fluorinated wurtzite ZnO(10-10) (F coverage 11.9 nm⁻²), C atom (bonded to O and 2 C; one of 2 alike) of intact adsorbed acetylacetone (enol), coverage 0.75 per nm² / r2SCAN ΔSCF on r2SCAN+rVV10 geometries (remark: not checked against measurements; the surface is metastable, as it has a lower form; at best metastable, as a reacted form is lower; a bond of the surface opens) / initial-state part of the C 1s shift (relative to C bonded to O and 2 C in gaseous Hacac, C-O 1.25 Å, C-C 1.43 to 1.50 Å) 2.28 eV
baddeleyite-type hafnium(IV) oxide, Se at the O position, charge -1, spin 1/2, on the O site with 3 Hf at a mean 2.08 Å, about C1 symmetry, nucleus: Hf with 7 O at 2.05 to 2.24 Å, 3.48 Å from the atom with the most spin / hybrid DFT (HSE06) (remark: hardly checked against measurements for such a metal; the orbital term is left out, and may be large; the isotropic part lacks core polarization) / principal ¹⁷⁷Hf hyperfine value (smallest in size) 7.39 MHz / principal ¹⁷⁷Hf hyperfine value (middle in size) 8.20 MHz / principal ¹⁷⁷Hf hyperfine value (largest in size) 8.56 MHz
GB diffusion of Mg in fcc Al, Σ9 (221)[1-10] symmetric tilt boundary / DFT (r2SCAN) (remark: this method missed its lab check) / activation energy including any defect formation (along [11-4]) 1.05 eV
InAl3P4 (P-43m), Ru on Al's site, an ordered alloy / DD-RSH-CAM (remark: less sure for a partly filled d or f shell) / transition level above valence band (+1/0) 0.95 eV / transition level below conduction band (+1/0) 1.59 eV / transition level above valence band (0/-1) 1.71 eV / transition level below conduction band (0/-1) 0.84 eV
OH-covered SiO2 (0001) surface (α-quartz model) with 9.7 silanediol-type hydroxyls per nm², counted as OH, etch step (*O)2SiF2 + HF(g) + NH3(g) → (*O)SiF3 + *OH + NH3(g) (HF breaking the Si-O back bond, with NH3 as the proton's relay), 1.44 nm² cell / r2SCAN+rVV10 (remark: this method missed its lab check on barriers; a barrierless path may exist; a better way to the gas may need less; a higher saddle may lie on the way; the saddle covers only a later part of the step) / overall barrier (largest rise from any state to a later one, desorption included) 1.47 eV
Si3N4 (amorphous, 4.3 NH2 + 4.3 NH per nm²), N atom (in a molecule with no bond to the surface; bonded to H and 2 Si) of intact adsorbed SiMe3(NHSiMe3), coverage 0.86 per nm² / r2SCAN+rVV10 (remark: one small patch, and a learned potential made the glass; the surface is metastable, as it has a lower form) / bond length N-H 1.02 Å / shortest bond length N-Si 1.73 Å / longest bond length N-Si 1.74 Å / height above the adsorbate-free surface's top heavy atom 1.0 Å
Si0.5Ge0.5(100) with each dimer bearing OH at its Si end and H at its Ge end, on alternating sides from dimer to dimer along the row, band of the Si-O stretch of OH bonded to Si (mixed with the bend of OH bonded to Si; motion of the slab's own bonds; 2 modes per cell) at the reacting site after the step O-H* + SiMe3(NMe2) → O-SiMe3* + HNMe2, 1.2 nm² cell / r2SCAN+rVV10 (remark: one random arrangement of the alloy; the product may have lower forms) / harmonic wavenumber (intensity-weighted mean) 809 cm-1 / harmonic wavenumber with D in place of H 763 cm-1
amorphous multicomponent oxide with In, Ga and Zn cations in a mole ratio of 2:1:1, In atom (bonded to 5 O; to 6 O without the defect; 2.35 Å from the defect) at an O vacancy (charge 0; the missing O was bonded to 2 In, 1 Ga and 1 Zn; nearest metals Ga at 2.2 Å, Zn at 2.2 Å, In at 2.3 Å, In at 2.6 Å and In at 3.0 Å) / HSE06 on r2SCAN geometries (remark: such values missed their lab check, which had only other elements; a learned potential made the glass; includes a lasting rearrangement of the glass) / quadrupole coupling C_Q of ¹¹⁵In 171 MHz
Ir diffusion in fcc Rh (bulk) / DFT (r2SCAN) (remark: this method missed its lab check) / migration barrier of the pair of substitutional Ir and a vacancy on Rh sites 2.29 eV
second transition structure in the aqueous cleavage of the Ti-O bond of Ti(OH)3-OTi(OH)3 (a cluster model of TiO2) by HF2⁻ in the presence of NH4⁺, 3 further explicit waters, etchant at 1 mol/L, its parts already together, a path on which the metal first binds the new group; at this point: Ti-F forms / ωB97M-V/SMD//B3LYP-D4 / Ti-O Wiberg bond order (bond to the leaving group) 0.70
anatase TiO2 (I41/amd) with a 3.12% H fraction on the O sublattice (1.8×10²¹ cm⁻³), periodic array of neutral dopants, at the undoped r2SCAN lattice, no spin-orbit coupling / DFT (r2SCAN) (remark: the same calculation in HSE06 missed its lab check) / computed change in the band gap (undoped host with as many electrons in jellium) 0.085 eV / optical effective mass (undoped host with as many electrons in jellium) 1.11 m_e / unscreened plasma energy (undoped host with as many electrons in jellium) 1.51 eV
α-aluminum(III) oxide (R-3c), In at the Al position, net spin 0 μB at charge 0 and 1 μB at charge -1 / DD-r2SCAN (remark: one charge is never the lowest (negative U)) / transition level above valence band (0/-1) 8.71 eV / transition level below conduction band (0/-1) 1.44 eV
amorphous In-Ga oxide (In:Ga = 1:1), In atom (bonded to 6 O at 2.10 to 2.45 Å), defect-free, quenched sample 5 / HSE06 on r2SCAN geometries (remark: such values missed their lab check, which had only other elements; a learned potential made the glass; the sign means little, as η is near 1) / quadrupole coupling C_Q of ¹¹⁵In -211 MHz
GaF3(01-12) at its fivefold site, ligand transfer F* + Hhfac → hfac* + HF, which hands hfac to a top Ga atom (originally bonded to 5 F), 2.01 nm² cell / transition-state theory on HSE06-D3(BJ)//r2SCAN+rVV10 (remark: r2SCAN+rVV10 missed its lab check on barriers; a lower path may exist) / log10 of the rate constant of crossing the barrier in s⁻¹ (from the adsorbed state, 150 °C) -6.3 / log10 of the rate constant of crossing the barrier in s⁻¹ (from the adsorbed state, 250 °C) -2.6 / log10 of the rate constant of crossing the barrier in s⁻¹ (from the adsorbed state, 350 °C) -0.1
TiN (titanium(III) nitride) (Fm-3m), Os impurity, rich limits set by the pure elements or spontaneous vacancies, ignoring other compounds / DFT (r2SCAN) (remark: not checked against measurements) / equilibrium activation energy of diffusion as an interstitial, from its most stable site (Ti-rich) 6.88 eV / equilibrium activation energy of diffusion as an interstitial, from its most stable site (N-rich) 9.09 eV
ordered Ga0.5Al0.5Sb (P-4m2), Sn at the Ga position, an ordered alloy / DD-RSH-CAM + a hydrogenic model with r2SCAN's band mass (remark: spin-orbit coupling matters here, and is left out; not converged with the cell's size; this method missed its lab check) / transition level above valence band (+1/0) 1.15 eV / transition level below conduction band (+1/0) 0.01 eV
V_N–2F complex near the interface of SiO2 on the polar GaN faces, 1.3 Å into the GaN from interface 1, the Ga face, (0001), of GaN against SiO2 / hybrid DFT (HSE06) (remark: one site in one model; shallow levels aren't counted) / stable charge with the Fermi level at the VBM of GaN 1 e / stable charge with the Fermi level at the CBM of GaN -1 e
gaseous CF3Br, name: bromotrifluoromethane / binary-encounter-Bethe (BEB) theory on Hartree-Fock orbitals with an ωB97M-V threshold (remark: this method missed its lab check) / peak total electron-impact ionization cross section 7.62 Å²
TiO2 (titanium(IV) oxide) (P4_2/mnm), rutile-type structure, in shear on (110) along [001], other stresses relaxed / DFT (r2SCAN) (remark: past the first instability in r2SCAN) / strain normal to the plane (at 3.5% shear strain) 0.0 % / strain normal to the plane (at 7% shear strain) 0.2 % / strain normal to the plane (at 10.5% shear strain) 0.4 % / strain normal to the plane (at 14% shear strain) 0.8 % / strain normal to the plane (at 17.5% shear strain) 1.3 % / strain normal to the plane (at 21% shear strain) 2.0 %
free sheet of graphene, one impact of a neutral 25 eV Ar atom, incident along the normal, on a line that passes 0.76 Å from C at the top and 0.86 Å from C at the top, slab at 0 K, depths below the host's highest atom, negative above it / r2SCAN molecular dynamics (remark: one trajectory, not a mean) / depth of the projectile (at 74.2 fs) -1.50 Å / depth of the projectile (at 99.3 fs) -2.11 Å
single Pd adatom on clean GaAs(110) / rev-vdW-DF2 (remark: the same calculation in r2SCAN+rVV10 missed its lab check on barriers; it lies within the top layers, so is no ordinary adatom; the saddle lies beneath the surface) / hopping diffusion barrier in the second easiest direction 1.021 eV
an In dangling bond (backed by two P and one O) near the interface of Al2O3 on In-terminated InP(001), 0.4 Å into the InP from interface 2, the lower cation-terminated (001) face of InP against Al2O3, total charge 0, reaction: In• + HCl → In-Cl + H / RPBE (remark: one path at one site in one model; the released atom ends up bonded, not free; may include a change elsewhere in the stack; not checked against measurements) / energy of the initial state relative to the neutral dangling bond alone and HCl in the gas 1.00 eV / energy of the transition state relative to the neutral dangling bond alone and HCl in the gas 1.27 eV / energy of the final state relative to the neutral dangling bond alone and HCl in the gas -0.19 eV
rutile GeO2 (P42/mnm), Tc on Ge's site, charge +2, spin 1/2, about D2h symmetry, nucleus: O with 3 Ge at 1.89 to 1.90 Å, 3.44 Å from the atom with the most spin, mean of 4 alike / r2SCAN on HSE06 geometries (remark: in a test radical the isotropic part was over 25% off the all-electron value) / isotropic ¹⁷O hyperfine coupling a -6.46 MHz / axial ¹⁷O hyperfine coupling b (A∥ = a + 2b) -1.99 MHz
Re (rhenium) (P6_3/mmc), interstitial F (F_i) diffusion, at the highest saddle for diffusion along [001], F next to 3 Re / DFT (r2SCAN) / vibrational energy ħω of F in the fixed host (lower of two modes across the path) 83 meV / vibrational energy ħω of F in the fixed host (higher of two modes across the path) 83 meV
SiH2I adsorbed on a silicon-terminated Mo3Si(110) slab precovered with 14.8 fluorine atoms per nm², 1.35 nm² cell / r2SCAN+rVV10//rev-vdW-DF2 (remark: the same calculation in rev-vdW-DF2 missed its lab check on clean surfaces; the surface itself rearranges; the layer rearranges into a lower form than its reference; an adsorbed state may be short-lived; the layer has a lower arrangement that the search missed; may include a further rebuilding of the surface; the clean surface was searched harder than the layer) / change in adsorption energy from the clean surface (positive if weaker) 1.20 eV
transition state in the aqueous cleavage of the Si-H bond of Si(SiH3)3-H (a cluster model of silicon) by water, 2 further explicit waters, in pure water, direct path with no adduct; at this point: Si-O forms, Si-H breaks and 3 H transfers / ωB97M-V/SMD//B3LYP-D4 / Si-H Wiberg bond order (bond to the leaving group) 0.41 / intrinsic atomic orbital charge on the central Si 0.49 e / intrinsic atomic orbital charge on the leaving H -0.30 e / Si-O Wiberg bond order (forming bond) 0.62
clean (110) facet of NiAl, ordered monolayer of the alcohol C18H38O (R-OH → RO* + ½ H2, R = octadecyl) / r2SCAN+rVV10 on rev-vdW-DF2 geometries (remark: this kind of calculation missed its lab check) / packing density with the lowest energy per molecule (out of 3.46 and 4.33) 4.33 molecules/nm²
wurtzite gallium mononitride (P6_3mc), Mg at the Ga position neighboring the Ga vacancy, net spin 2 μB at charge +2 and 1 μB at charge +1 / r2SCAN + one-dimensional multiphonon theory with HSE06 coupling (remark: the same atoms are lower as another defect; one charge would lose its carrier to a band; such values missed their lab check badly, and real capture can be far faster) / direct multiphonon capture cross-section at 300 K (hole capture at charge +1) 6e-21 cm²
monoclinic ZrO2 (P21/c), F on O's site next to N on O's site, charge +1, spin 1/2, on the O site with 3 Zr at a mean 2.09 Å and the O site with 3 Zr at a mean 2.09 Å, about C1 symmetry, nucleus: O with 3 Zr at 2.06 to 2.15 Å, 2.87 Å from the atom with the most spin / hybrid DFT (HSE06) (remark: this charge is never the stable one) / isotropic ¹⁷O hyperfine coupling a -4.33 MHz / axial ¹⁷O hyperfine coupling b (A∥ = a + 2b) -3.44 MHz / net spin on the atom (in its Voronoi cell) 0.020 electrons / net s spin on the atom (in its PAW sphere) 0.001 electrons / net p spin on the atom (in its PAW sphere) 0.016 electrons
TiAl3 (I4/mmm), interstitial P, under 1 bar of P2, if no compound forms / DFT (r2SCAN) (remark: not checked against measurements) / log10 of the solubility in P atoms per host atom (100 °C) -11.7 / log10 of the solubility in P atoms per host atom (400 °C) -8.7 / log10 of the solubility in P atoms per host atom (800 °C) -7.2
S_Si defect 3.4 Å beneath the Si/Ti-terminated (210) surface of TiSi, axes b < c < a / RPBE on rescaled rev-vdW-DF2 geometries (remark: the same calculation in rev-vdW-DF2 missed its lab check on pure metals) / substitution energy (S taken from gaseous H2S minus H2, Si returned to solid Si) 0.65 eV / segregation energy (from the like site 5.0 Å deep, negative if this site is favored) -0.08 eV
TiSi2O6 in the amorphous state, reaction Ti-O + NH3 → Ti-NH2 + H-O of one molecule with one Ti-O bond, at one 1.82 Å bond picked for a low transition state, with the attacked Ti bonded to 4 O, and the leaving O to 2 Ti at an angle of 131° to the bond / r2SCAN+rVV10 (remark: not checked against measurements; a learned potential made the glass; the search is unsure in glasses with a metal) / energy of the molecule beside the bond before it reacts (relative to the free gas and the empty glass) -0.99 eV